## ThCr2Si2-type LaCo$_{2}$Si$_{2}$
r2SCAN results
cohesive energy E$_{c}$: 5.19 eV atom⁻¹

## LaBiNb$_{2}$O$_{8}$ [#5]
r2SCAN results
cohesive energy E$_{c}$: 6.28 eV atom⁻¹